[r2SCAN+rVV10] Sr2CuO4 in I4/mmm: calculated energy band gap = 0.0 eV
[r2SCAN] Pt3Cu4 in R-3: cell volume per atom = 13 Å^3/atom
[r2SCAN] Ca2Co12Si7 in P-6: largest site-resolved magnetic moment = 1.22 μ_B, magnetization = 0.00 T, magnitude of the spin polarisation of the Fermi-level density of states = 0.00 %, lowest energy among non-FM spin configurations, referenced to FM = -22 meV per magnetic atom
[r2SCAN] CeFe2Si2 in I4/mmm, no. 139: elastic shear modulus = 68 GPa, Young modulus = 171 GPa
[r2SCAN+rVV10] CaCr4C4 in I4/m, (110) surface: work function φ = 2.1 eV
[r2SCANh] AsSSi in P-1, no. 2: ΔHf = -0.4 eV atom⁻¹
[r2SCAN] AlPt3U2(20-1) in C2/m, no. 12: surface energy per unit area = 1.4 J/m^2
[r2SCAN+rVV10] La3PbO in Pm-3m: energy cost of the most favourable interchange of two atoms of different species = 3.04 eV
[r2SCAN] ordered Mg0.2Cd0.8Se in I-4, no. 82: r2SCAN electronic dielectric constant = 5.87
[HSE06] B2GdHO5 in P21/c, no. 14: calculated energy band gap = 6.8 eV
[r2SCAN] ordered CdSe0.5S0.5(120) in Pna21, no. 33: E_vac − E_VBM = 6.1 eV
[r2SCAN+rVV10] ordered HgTe0.875Se0.125 in F-43m, no. 216: calculated density = 7.86 g/cc, energy above the lowest-energy combination of other phases = 9 meV atom⁻¹, cohesive energy = 1.80 eV atom⁻¹, electronic DOS g(EF) = 0.01 per eV per atom
[r2SCAN] N16Zr15 in P-1, no. 2, H_i: binding energy for single-H insertion = -0.53 eV, partial atomic volume of a single added H atom = 1.3 Å³, ΔM_tot of the cell on adding one H atom = 0.00 μ_B
[r2SCAN] Li2Mg7 in Fmmm, no spin: cell volume per atom = 21 Å^3/atom
[r2SCAN] CaP2Rh3 in C2/m, no. 12: total magnetic moment per atom = 0.0 μB per atom
[r2SCAN] Ba2BiInS5(110) in Cmc21, no. 36: surface energy per unit area = 0.6 J/m^2
[PBEsol] C3N2Ti8 in C2/m, no. 12: elastic shear modulus = 119 GPa, Young modulus = 294 GPa
[HSE06] spinel CdSe4Y2: calculated energy band gap = 1.5 eV
[r2SCAN] Mn5Co in Cmmm: ΔHf = -0.1 eV atom⁻¹
[r2SCAN] AuHf8Mg15O32 in P1, no. 1 (remark: the magnetic order is undecided): largest site-resolved magnetic moment = 0.36 μ_B, magnetization = 0.02 T, lowest energy among non-FM spin configurations, referenced to FM = 0.0 meV per magnetic atom
[r2SCAN] MgZrN2 in R-3m, (10-14) surface: surface energy per unit area = 1.3 J/m^2
[r2SCAN] Nb3Mo in P4/mmm, (210) surface: surface energy per unit area = 2.7 J/m^2
[r2SCAN] FeMn3 in Immm, no. 71: weighted surface energy of the Wulff shape = 1.991 J/m^2, dominant facet family's share of the equilibrium crystal shape (ECS) area = 25 %, ECS flatness = 1.04, particle elongation (Gibbs–Wulff construction) = 1.03, Wulff crystal sphericity = 0.95, energy of formation of a 5 nm nanocrystal = 0.244 eV atom⁻¹
[DD-r2SCANH with spin-orbit coupling] AlB6O18Sr6Y in R-3, no. 148: calculated energy band gap = 8.7 eV